Q: What does r²SCAN+rVV10 give for initially bare monoclinic HfO2(-111), after replacing 0.8 O per nm² by 2 Cl each (1.31 nm² cell) (remark: from a provisional projection)?
A: The mean Cl-Hf ICOHP for added Cl bonded to 2 Hf is -2.91 eV and the mean ICOBI per Cl–Hf bond, added Cl with 2 Hf neighbors is 0.44.